{"compound": "Bi3InSe6", "space_group": "Cmc2_1", "system": "gallium dopant on an indium site, substitution level 1/4", "method": "BEEF-vdW", "remark": "doubtful: it includes the strain energy of another functional's geometry", "substitutional energy [eV]": -0.3}
{"compound": "WPt3", "space_group": "P6_3/mmc", "system": "tantalum dopant on a tungsten site, substitution level 1/6", "method": "SevenNet-l3i5 (machine-learned potential)", "substitutional energy [eV]": -1.5}
{"compound": "Ni9InSb2", "space_group": "P4/mmm", "system": "tin dopant on an indium site, substitution level 1/4", "method": "r2SCAN+SOC", "remark": "doubtful: it includes the strain energy of another functional's geometry", "substitutional energy [eV]": -0.2}
{"compound": "wurtzite zinc selenide", "system": "carbon dopant on a selenium site, substitution level 1/18", "method": "r2SCAN", "substitutional energy [eV]": 6.0}
{"compound": "MgRh3In2", "space_group": "P-3m1", "system": "zinc dopant on an indium site, substitution level 1/12", "method": "r2SCAN", "substitutional energy [eV]": 0.5}
{"compound": "Mg14InSn", "space_group": "P4/mmm", "system": "Ga substituting for Mg (site 2 of 5), 1 in 28", "method": "r2SCAN", "substitutional energy [eV]": -0.3}
{"compound": "Hf4Ru7Ge6", "space_group": "Im-3m", "system": "yttrium dopant on a hafnium site, substitution level 1/8", "method": "r2SCAN", "substitutional energy [eV]": 0.0}
{"compound": "BeAg2SiSe4", "space_group": "I-4", "system": "Zn substituting for Ag (site 1 of 2), 1 in 10", "method": "r2SCAN+rVV10", "substitutional energy [eV]": 1.0}
{"compound": "MgWRh2", "space_group": "P4/mmm", "system": "zirconium dopant on a tungsten site, substitution level 1/8", "method": "r2SCAN", "substitutional energy [eV]": -1.3}
{"compound": "V2Cl3Br3", "space_group": "P-62m", "system": "manganese dopant on a vanadium site, substitution level 1/6", "method": "LDA", "remark": "doubtful: it includes the strain energy of another functional's geometry", "substitutional energy [eV]": 1.6}
{"compound": "InAl4P2As3", "space_group": "I-4m2", "system": "zinc dopant on an indium site, substitution level 1/5", "method": "r2SCAN", "substitutional energy [eV]": 0.7}
{"compound": "HgZnSTe", "space_group": "P2", "system": "As substituting for Te (next to 1 Hg and 3 Zn), 1 in 6", "method": "SOGGA", "remark": "doubtful: it includes the strain energy of another functional's geometry", "substitutional energy [eV]": 0.9}
{"compound": "B2 nickel monoaluminide", "system": "tungsten dopant on an aluminum site, substitution level 1/16", "method": "MACE-MPA-0 (machine-learned potential)", "substitutional energy [eV]": 2.5}
{"compound": "Mg2MnCl6", "system": "S substituting for Cl (next to 1 Mg and 2 Mn) in a sheet, 1 in 18", "method": "SevenNet-l3i5 (machine-learned potential)", "substitutional energy [eV]": 1.7}
{"compound": "Ti2InN", "space_group": "P63/mmc", "system": "Sn substituting for Ti, 1 in 16", "method": "HSE06", "substitutional energy [eV]": 4.7}
{"compound": "SrCu4As2", "space_group": "P4_2/mnm", "system": "zinc dopant on a copper site, substitution level 1/16", "method": "r2SCAN", "substitutional energy [eV]": 0.0}